First-principles data

r2SCAN ΔSCF on r2SCAN+rVV10 geometries predicts that an Al atom (in AlCl2; bonded to 2 Cl, and to 2 O of the surface) of the adsorbed product of the step O-H* + AlCl3 → O-AlCl2* + HCl on (0001)-oriented hexagonal La₂O₃ with a hydroxylated surface carrying 10.0 OH sites per nm² (coverage 0.83 × 10¹⁴ cm⁻²) (remark: not checked against measurements; one of several forms of this termination; the surface is metastable, as it has a lower form; the product may have lower forms) has an initial-state part of the Al 2p3/2 shift (relative to Al bonded to 3 Cl in gaseous AlCl3) of -3.64 eV.